DFT results

Compound & Space group & Case & Method & Remark & Result \\
\hline
MgHg2Zn2Te5 & I-4m2 & - & PET-MAD-S 1.6 (machine-learned potential) & - & bulk modulus 41 GPa \\
In$_{3}$Se$_{2}$S$_{2}$ & C2/m & (001) biaxial strain, ε = -3% & PET-OMat-S (machine-learned potential) & without LO-TO splitting & highest Γ-point phonon frequency 231 1/cm \\
Cd2Zn4S3Se3 & P3m1 & - & HSE06 & - & E$_{form}$ -0.8 eV per atom \\
YGaAl$_{2}$N$_{4}$ & Pmm2 & +3.6% strain applied along the [010] axis & r2SCAN & - & first-shell Al bond distance (max.) 1.988 Å; average lateral strain -1.649 % \\
Cs2TiBr4Cl2 & I4/mmm & - & r2SCAN & - & computed minimum direct band gap 1.777 eV \\
CsCl$_{3}$ & R-3m & - & vdW-DF3-opt1 & - & computed minimum direct band gap 2.538 eV \\
RbK3N4F2 & Cm & at 10 GPa & AM05 & - & density of states within about 0.2 eV of the Fermi energy 0.366 states/eV per atom \\
Sc$_{2}$PbHfO$_{6}$ & R3 & - & PBEsol & - & E$_{form}$ -3.0 eV per atom \\